First-principles data

crystal & system & method & remark & result \\
\hline
acidic hydrolysis of Si(OH)$_{3}$-H with H$_{3}$O⁺ in aqueous solution (Si–H bond scission) & 1 M etchant, 3 more waters treated explicitly, associative channel & PBE0-D3(BJ)/SMD//B3LYP-D4 & this method missed its lab check; probably too high, as the hydronium must stay beside the bond & Gibbs energy of activation at 25 °C taken as the largest increase from the reactants or any preceding minimum 113.9 kJ mol⁻¹; per-bond log10 TST rate (rate in s⁻¹) for 1 M etchant at T = 25 °C -7.2 \\
the aqueous cleavage of the Al-O bond of Al(OH)2(H2O)-OSi(OH)3 (a cluster model of a silicate of Al) by acetic acid & 3 further explicit waters, etchant at 1 mol/L, an alternative to the lowest path found, a path on which the metal first binds the new group & ωB97M-V/SMD//B3LYP-D4 & this method missed its lab check; the metal has fewer neighbors than in many solids, so may react far more easily than its film; the metal may hold too few waters; ωB97M-V's barriers on metals are below measured ones; forms with a further bridge, which can be much lower, were left out & Gibbs energy of activation at 25 °C taken as the largest increase from the reactants or any preceding minimum 44.9 kJ mol⁻¹ \\